{"formula": "tetragonal lead zinc telluride (Pb₂ZnTe₃)", "sg": "I4/mmm, no. 139", "xc": "DFT (PBE)", "ΔH_f [eV per atom]": -0.27}